- Ge(100) (2×1) reconstructed surface with every dimer atom capped by one H, reaction Ge-H* + BCl3 → Ge-BCl2* + HCl, A = 1.28 nm² per cell: r²SCAN+rVV10 d_B-Ge (new bond, product state) 2.04 Å